DFT-r2SCAN predicts that trigonal ordered Sn0.75Si0.25O2 in No. 143 (remark: doubtful: the cell and its end members may not have kept one structure) has an energy of mixing from SiO2 and SnO2 in the P6322 structure of 10.33 meV/atom. DFT-HSE06 gives hexagonal ordered Sn0.5Si0.5O2 in No. 173 (remark: doubtful: the cell and its end members may not have kept one structure) an energy of mixing from SiO2 and SnO2 in the P6322 structure of 5.085 meV/atom.